Relaxed structures from a DFT study of interstitial Ti in GaAlSb2 (P-4m2)

They can include metastable forms and reference structures, such as a clean host or a free molecule. Learned potentials proposed many of the starting structures, and made any amorphous part.

A periodic cell (Al12Ga12Sb24Ti, net moment 4 μB), relaxed in DD-RSH-CAM with forces of up to 0.19 eV/Å left:
49
Lattice="-4.3383 -8.6766 -6.1288 4.3383 -8.6766 6.1288 -8.6766 4.3383 6.1288" pbc="T T T"
Al -6.497 -6.552 -3.059
Al -2.164 -10.904 -2.975
Al -2.159 -6.437 -2.983
Sb -6.44 -4.34 -1.594
Sb -2.179 -13.078 -1.488
Sb -6.488 -8.675 -1.503
Sb -2.152 -8.665 -1.529
Sb -2.163 -4.271 -1.485
Ga -8.589 -4.353 -0.083
Ga -4.312 -8.681 0.035
Ga -4.337 -4.33 0.041
Ti -10.842 -4.336 1.439
Sb -4.337 -10.868 1.534
Sb 0.006 -10.846 1.511
Sb -8.703 -6.53 1.53
Sb -4.349 -6.5 1.544
Sb -0.008 -6.487 1.532
Sb -8.693 -2.157 1.52
Sb 0.022 -15.18 1.551
Sb -4.341 -2.176 1.564
Sb 0.007 -2.162 1.559
Al -6.515 -10.839 3.044
Al -2.156 -10.823 3.044
Al -6.528 -6.492 3.063
Al -2.171 -6.506 3.068
Al -6.526 -2.192 3.07
Al -2.167 -2.147 3.097
Sb -6.513 -13.022 4.537
Sb 2.114 -8.682 4.545
Sb -6.513 -8.676 4.564
Sb -2.15 -8.676 4.586
Sb -6.514 -4.346 4.591
Sb -2.175 -4.338 4.587
Sb -6.511 -0.01 4.572
Ga -8.651 -8.682 6.129
Ga -4.341 -8.674 6.098
Ga 4.251 -8.672 6.062
Ga -4.342 -4.35 6.12
Ga -0.029 -4.356 6.15
Ga -8.641 0.021 6.144
Ga -4.349 -0.024 6.12
Ga -0.001 -8.689 6.158
Ga -8.656 -4.324 6.151
Sb -4.338 -6.516 7.639
Sb -4.348 -2.195 7.648
Sb 0.007 -6.511 7.669
Al -6.503 -6.511 9.17
Al -2.171 -6.532 9.174
Al -6.51 -2.17 9.179

A periodic cell (Al12Ga12Sb24Ti, net moment 2 μB), relaxed in DD-RSH-CAM:
49
Lattice="-4.3383 -8.6766 -6.1288 4.3383 -8.6766 6.1288 -8.6766 4.3383 6.1288" pbc="T T T"
Al -6.506 -6.529 -3.053
Al -2.175 -10.94 -2.994
Al -2.146 -6.405 -3.011
Sb -2.147 -8.664 -1.596
Sb -6.471 -4.339 -1.559
Sb -2.175 -13.066 -1.478
Sb -6.511 -8.672 -1.521
Sb -2.174 -4.29 -1.482
Ga -8.647 -4.326 -0.101
Ga -4.359 -13.017 0.037
Ga -4.314 -8.689 -0.024
Ga -4.343 -4.346 0.053
Sb -4.33 -10.831 1.537
Sb 0.004 -10.841 1.519
Sb -4.346 -6.533 1.54
Sb -0.004 -6.503 1.53
Ti -10.849 -4.338 1.468
Sb 0.01 -15.166 1.571
Sb -8.701 -6.516 1.552
Sb -4.347 -2.168 1.552
Sb -0.018 -2.189 1.605
Sb -8.681 -2.148 1.554
Al -6.507 -10.816 3.027
Al -2.161 -10.834 3.057
Al -6.516 -6.496 3.067
Al -2.168 -6.502 3.064
Al -6.514 -2.18 3.088
Al -2.188 -2.168 3.107
Sb -6.531 -13.014 4.449
Sb -6.518 -8.676 4.569
Sb -2.152 -8.676 4.579
Sb 2.162 -8.685 4.571
Sb -6.486 -4.345 4.604
Sb -2.172 -4.345 4.599
Sb -6.513 -0.001 4.582
Ga -8.648 -8.685 6.14
Ga -4.345 -8.7 6.088
Ga 0.005 -8.686 6.135
Ga -8.661 -4.328 6.116
Ga -8.652 0.021 6.148
Ga -4.356 0.011 6.119
Ga -4.323 -4.355 6.155
Sb -4.343 -6.549 7.643
Sb -4.344 -2.16 7.646
Sb 0.009 -6.529 7.667
Al -6.497 -6.518 9.172
Al -2.172 -6.545 9.161
Al -6.503 -2.167 9.181
Ga -4.358 -4.358 12.205
